When gaseous SeH(iPr) (name: hydrido(isopropyl)selenium) is calculated with CCSD(T)//ωB97X-D3(BJ), the vertical IP is 8.77 eV.

We ran B3LYP-D4/C-PCM on the second transition state in the aqueous cleavage of the In-O bond of In(OH)2(H2O)-OZn(OH)(H2O)2 (a cluster model of an oxide of In, Ga, Zn or Sn, such as IGZO or ITO) by H3PO4 (3 further explicit waters, etchant at 1 mol/L, a path on which the metal first binds the new group; at this point: H transfer) and found that its In–O(leaving group) distance is 2.280 Å and its magnitude of the imaginary vibrational frequency is 613 cm⁻¹.

We ran LAK on r²SCAN geometries on an O atom (bonded to 3 In and 1 Ga; 3.82 Å from the defect) at interstitial H (charge +1; as a hydroxyl; nearest metals Zn at 2.2 Å, Ga at 2.3 Å, In at 2.4 Å, In at 2.6 Å and Zn at 2.7 Å) in am-InGaZnO<sub>4</sub> (remark: such values missed their lab check; a learned potential made the glass; the sign means little, as η is near 1) and found that its C_Q (e²qQ/h) of ¹⁷O is 1.07 MHz.

We ran r²SCAN+rVV10 on Cr-substituted polar orthorhombic HfO<sub>2</sub> with Cr on 12.5% of cation sites and 3.12% of the O sites vacant to compensate it (0 GPa, Hf<sub>28</sub>Cr<sub>4</sub>O<sub>62</sub> quasirandom supercell, single configuration) and found that its mean Bader charge on Cr atoms is 1.88 e, its mean Bader charge on Hf atoms is 2.72 e and its mean Bader charge on O atoms is -1.35 e.

We ran HSE06 ΔSCF on r²SCAN+rVV10 geometries on a surface O atom (bonded to H and Zr, and to Hf of the adsorbate; 1.0 Å above the adsorbate-free surface's top heavy atom) beside reacted HfCp(NMe2)3 (turned into C11H24HfN3 (with H from the slab, on O)) on surface-hydroxylated m-ZrO<sub>2</sub>(-111) (4.5 OH_br/nm²) (adsorbed at a surface density of 0.75 × 10¹⁴ per cm²) (remark: its lab check passed, but had no case like this; other products may be lower) and found that its O 1s XPS peak position on a binding-energy scale zeroed at the adsorbate-free surface's vacuum level and calibrated with one measured line is 536.12 eV and its O 1s CLS relative to the substrate component is 1.48 eV.

We ran ωB97M-V//r²SCAN+rVV10 on the reaction N-H* + TiCl4 → N-TiCl3* + HCl at a full inhibitor layer of acetylacetone (enol) (bound by Hacac + NH2* → C5H7O2* + NH3; 3.4 per nm²), less one molecule per cell, on amorphous Si<sub>3</sub>N<sub>4</sub> film surface with NH<sub>2</sub> and NH site densities of 4.3 and 4.3 nm⁻², respectively (slab cell with a surface area of 1.16 nm²) (remark: not checked against measurements; its edge-sharing tetrahedra may be unusually reactive; one patch of a glass that a learned potential made; the slab has a lower form) and found that its saddle-point energy relative to the isolated reactants is 0.77 eV, its reaction barrier from the adsorbed state is 1.83 eV, its energy of the adsorbed products relative to the separated reactants is 0.68 eV and its net reaction energy with reactants and products at infinite separation is 0.39 eV.

We ran r²SCAN+rVV10 on rev-vdW-DF2 geometries on an ordered monolayer of the alcohol C12H26O (R-OH → RO* + H*, R = dodecyl, H* on a surface anion) on bare monoclinic HfO2(001) (3.79 molecules per nm², 1 per cell) (remark: not checked against measurements) and found that its ΔE<sub>rxn</sub> per molecule (vs uncoated surface + gas, negative if favourable) is -3.29 eV.

We ran LAK on r²SCAN geometries on an In atom (bonded to 5 O at 2.08 to 2.19 Å) (the lower in coupling of 2 such) in amorphous In-Ga-Zn-O (In:Ga:Zn = 10:1:1) (quenched, defect-free, sample ID 4) (remark: such values missed their lab check, which had only other elements; a learned potential made the glass; the sign means little, as η is near 1) and found that its ¹¹⁵In quadrupolar coupling constant C_Q is 188 MHz.